Computed values

Calculations on rubidium trisulfide (space group Cmc2_1, no. 36) (using the Cs2S3 cell parameters) with DFT (PBEsol) yield a CBM effective mass of 0.67 mₑ.